Calculated properties

Compound & Symmetry & System & Method & Result & expt. \\
\hline
LuPtP & P-6m2 & - & DFT (r2SCAN) & density 12.22 g/cm³; energy above competing phases -23 meV/atom; cohesive energy 5.88 eV/atom; states at Fermi level 0.32 per eV per atom & - \\
LiSn2Sb2 & R-3m & - & vdW-DF-cx & density 6.02 g/cm³; states at Fermi level 0.39 per eV per atom & - \\
KNaPb₂O₃ & P222₁, no. 17 & - & DFT (r2SCAN) & density 6.45 g/cm³; cohesive energy 3.69 eV/atom & - \\
BaPbF₄ & P4/mmm, no. 123 & - & DFT (r2SCAN) & density 6.29 g/cm³; energy above competing phases 7 meV/atom; cohesive energy 4.76 eV/atom & - \\
NbSCl3 & P2/c & - & r2SCAN+D4 & density 3.09 g/cm³; energy above competing phases 17 meV/atom & - \\
NbWB2 & Amm2 & - & DFT (r2SCAN) & density 11.44 g/cm³; energy above competing phases -12 meV/atom; cohesive energy 7.31 eV/atom; states at Fermi level 0.37 per eV per atom & - \\
KLiCuF5 & Amm2 & - & DFT (r2SCAN) & density 3.48 g/cm³; energy above competing phases 98 meV/atom; cohesive energy 3.71 eV/atom & - \\
Cs₂P₃ & Fmmm, no. 69 & - & DFT (r2SCAN) & density 3.28 g/cm³; energy above competing phases -65 meV/atom; cohesive energy 2.92 eV/atom & - \\
LaRhBi & F4̄3m, no. 216 & - & DFT (PBE) & density 9.15 g/cm³; energy above competing phases 60 meV/atom; cohesive energy 4.88 eV/atom; states at Fermi level 2.15 per eV per atom & - \\
NaLa3I4 & P-3m1 & - & r2SCAN+rVV10 & density 6.06 g/cm³; cohesive energy 3.75 eV/atom & - \\
orthorhombic cadmium titanate & Pnma, no. 62 & - & DFT (r2SCAN) & density 6.30 g/cm³; energy above competing phases 27 meV/atom; cohesive energy 5.38 eV/atom & density 6.5 g/cm³ (orthorhombic, 298 K) \\
LuNiAl₄ & Cmcm, no. 63 & - & DFT (r2SCAN) & density 5.73 g/cm³; energy above competing phases 8 meV/atom; cohesive energy 4.44 eV/atom; states at Fermi level 0.30 per eV per atom & - \\
La₃Pd₂Al₇ & R3̄m, no. 166 & - & DFT (PBEsol) & density 5.67 g/cm³; states at Fermi level 0.48 per eV per atom & - \\
lithium trifluoroberyllate & C2/c, no. 15 & - & r2SCAN+rVV10 & density 2.75 g/cm³; energy above competing phases -6 meV/atom; cohesive energy 5.05 eV/atom & - \\
Pb3MgZnTe5 & R3m & - & DFT (r2SCAN) & density 6.55 g/cm³; energy above competing phases 35 meV/atom; cohesive energy 2.89 eV/atom & - \\
PtTaTe5 & Cmcm & - & r2SCAN+rVV10 & density 8.52 g/cm³; energy above competing phases -9 meV/atom; cohesive energy 4.24 eV/atom; states at Fermi level 0.20 per eV per atom & - \\
AuCl & Cmme & - & vdW-DF-cx & density 7.71 g/cm³ & AuCl (orthorhombic): density 7.6 g/cm³ (298 K) \\
Ag₃CuBr₄ & P4̄3m, no. 215 & - & r2SCAN+rVV10 & density 5.32 g/cm³; energy above competing phases 72 meV/atom; cohesive energy 2.79 eV/atom & - \\
Cd2Al3O6 & I-43m & - & DFT (r2SCAN) & density 4.34 g/cm³; cohesive energy 5.26 eV/atom & - \\
BaLa₂GeF₄ & R3̄m, no. 166 & - & r2SCAN+rVV10 & density 5.54 g/cm³; energy above competing phases 75 meV/atom; cohesive energy 5.61 eV/atom & - \\
La₃CuSnS₇ & P6₃, no. 173 & - & DFT (r2SCAN) & density 4.82 g/cm³; energy above competing phases -38 meV/atom; cohesive energy 5.09 eV/atom & density 4.922 g/cm³ (hexagonal, calculated from X-ray cell) \\
GeAs & P2/m & - & optB86b-vdW & density 4.85 g/cm³; energy above competing phases 29 meV/atom & GeAs (tetragonal high-pressure phase (distorted NaCl), quenched, I4mm): density 6.1 g/cm³ (X-ray density) \\
CuMgVO₄ & Cmcm, no. 63 & - & DFT (r2SCAN) & density 4.39 g/cm³; energy above competing phases 19 meV/atom; cohesive energy 5.37 eV/atom & - \\
Ra₂SiO₄ & Pnma, no. 62 & - & DFT (r2SCAN) & density 7.52 g/cm³; energy above competing phases -86 meV/atom; cohesive energy 5.87 eV/atom & - \\
PbW₂O₂Cl₆ & Immm, no. 71 & - & r2SCAN+rVV10 & density 5.98 g/cm³; energy above competing phases 12 meV/atom; cohesive energy 4.54 eV/atom; states at Fermi level 0.20 per eV per atom & - \\
Cu₃S₂ & P4̄2₁m, no. 113 & - & DFT (PBEsol) & density 5.69 g/cm³; states at Fermi level 1.17 per eV per atom & - \\
Cs₉Mo₆Re₅O₄₀ & P2, no. 3 & NSP calculation & DFT (r2SCAN) & density 4.06 g/cm³; cohesive energy 5.30 eV/atom & - \\
RbTlPt₃Se₄ & Cm, no. 8 & - & r2SCAN+rVV10 & density 8.57 g/cm³; energy above competing phases 60 meV/atom; cohesive energy 4.16 eV/atom & - \\
NbRu₃H & Pm3̄m, no. 221 & - & DFT (r2SCAN) & density 11.00 g/cm³; energy above competing phases -25 meV/atom; cohesive energy 5.71 eV/atom; states at Fermi level 0.77 per eV per atom & - \\
WSiO₄ & C2/m, no. 12 & - & r2SCAN+U & density 8.05 g/cm³; energy above competing phases 101 meV/atom & - \\
Ca₂ScSbO₆ & Fm3̄m, no. 225 & - & r2SCAN+rVV10 & density 4.53 g/cm³; energy above competing phases 132 meV/atom; cohesive energy 5.76 eV/atom & - \\
zirconium digermanide & Cmcm, no. 63 & - & r2SCAN+rVV10 & density 7.24 g/cm³; energy above competing phases -58 meV/atom; cohesive energy 5.36 eV/atom; states at Fermi level 0.26 per eV per atom & - \\